DFT results

Formula	System	Functional	Mo-O(carboxyl) bond order (Wiberg)	min. Wiberg BO for Mo–O(oxo)	Largest Wiberg bond order between Mo and an oxo ligand
aqueous-phase [MoO$_{3}$(C$_{2}$H$_{3}$O$_{2}$)]−	tetrahedral, singlet, ligand bound by 1 carboxyl O; ligand, in any protonation state: acetate	ωB97M-V/SMD//B3LYP-D4 with no outer waters	0.54	1.53	1.54